Simulation summary

Crystal, Symmetry, System, Method, Remark, Ionization potential [eV]
gamma-indium monoselenide, "R3m, no. 160", "2D sheet, 2-layer slab", HSE06+D3, -, 6.14
Ba2MgF6, I4/mmm, "(100) surface, 4.0 Å film", HSE12s+SOC, -, 9.94
CaZnSn(110) surface, "F-43m, no. 216", film 7.0 angstroms in thickness, optB88-vdW, -, 4.00
SrGe2P2, "R-3m, no. 166", "2D sheet, 2-layer slab", rev-vdW-DF2, -, 4.04
SrMoF6(001) surface, "Fm-3m, no. 225", film 13.0 angstroms in thickness, HSE, -, 6.39
HgP2(100) surface, "Pna21, no. 33", film 19.6 angstroms in thickness, DFT-LDA, -, 5.04
SnSSe, "C2/c, no. 15", "2D sheet, 2-layer slab", HISS, -, 7.17
Fr2MgF4(100) surface, "I4/mmm, no. 139", film 10.5 angstroms in thickness, r²SCAN, -, 6.03
Sr2Zn2GeSn, P-6m2, "(11-20) surface, 4.5 Å film", HSE12, doubtful: this k-mesh is coarse for a metal, 3.45
In2HfCl2Br4(001) surface, "C2/m, no. 12", film 17.9 angstroms in thickness, r²SCAN, -, 6.58
Pt3S2TeSe3, -, 2D sheet, DFT-LDA, doubtful, 5.74
In2TiF6(010) surface, "C2/m, no. 12", film 3.8 angstroms in thickness, r²SCAN, -, 6.79
NaIBr3(100) surface, "P-1, no. 2", film 11.1 angstroms in thickness, WC, -, 6.15
HfSn2GeO8(100) surface, "Cmmm, no. 65", film 9.9 angstroms in thickness, optB86b-vdW, -, 7.12
FrKCl2, R-3m, "(11-20) surface, 9.3 Å film", PBEsol+SOC, -, 5.56
Ba2PdPH, P21/m, "(010) surface, 8.8 Å film", HSE, -, 2.86
MoO2Cl2 (molybdenum dichloride dioxide), -, 2D sheet, r²SCAN, -, 8.46
HgZnS2, Cm, "(010) surface, 7.9 Å film", GAM, -, 5.94
Cs2HgSnTe4(100) surface, "I-42m, no. 121", film 13.5 angstroms in thickness, DFT-LDA, -, 5.19
Ga2Te5 (digallium pentatelluride), "C2/m, no. 12", "2D sheet, layer count 1", PBEsol+D3(BJ), -, 4.79
ordered Sn0.5Ge0.5Se2, -, 2D sheet, WC, -, 5.86
BaScAgS2Se, Cmcm, "(110) surface, 7.7 Å film", vdW-DF-C09, -, 4.41
CaPS3, "R-3, no. 148", "2D sheet, 3-layer slab", r²SCAN+D4, -, 7.08
Hg2As3Br(100) surface, "C2/c, no. 15", film 8.0 angstroms in thickness, r²SCAN, -, 5.43
LiZrRhPb(110) surface, "F-43m, no. 216", film 9.2 angstroms in thickness, HISS+SOC, -, 3.16
MgCuAs(11-20) surface, "P3m1, no. 156", film 6.2 angstroms in thickness, HSE, -, 4.75
Cs2TlVSe4(100) surface, "I-42m, no. 121", film 12.7 angstroms in thickness, GGA-PBEsol, -, 5.27
Sc2CF2, "P-3m1, no. 164", "2D sheet, layer count 1", HSE06+D3, -, 5.39
Mg3N2 (magnesium nitride), "P63/mmc, no. 194", "(10-10) surface, film 12.0 angstroms in thickness", HSE, -, 3.91
K2CuNbSe4(010) surface, "Fddd, no. 70", film 6.7 angstroms in thickness, HISS, -, 5.38
CaFeO3 (calcium ferrate(IV)), "Pnma, no. 62", "(100) surface, film 7.9 angstroms in thickness", HSE, -, 6.90
NaAlSe2, I-42d, "(110) surface, 7.0 Å film", HSE, -, 6.01